Computed values

* titanium monosilicide (P4/nmm): WC mean atomic volume 14.9 Å^3/atom
* Pb$_2$ScVO$_6$ (lead scandium vanadium oxide) (P4/mmm): r²SCAN theoretical bandgap energy 0.00 eV